compound; space group; theory; remark; result
(10-12)[1-210] symmetric tilt grain boundary in AlB2-type TiB2; -; r2SCAN; -; "shortest B-B distance 1.68 Å; shortest B-Ti distance 2.21 Å; shortest Ti-Ti distance 2.78 Å"
α-B2O3; P3121; rev-vdW-DF2; has imaginary modes; "shortest B-B distance 2.511 Å; shortest B-O distance 1.372 Å; shortest O-O distance 2.336 Å"
TaB; Cmcm; rev-vdW-DF2; -; "shortest B-B distance 1.891 Å; shortest B-Ta distance 2.396 Å; shortest Ta-Ta distance 2.910 Å"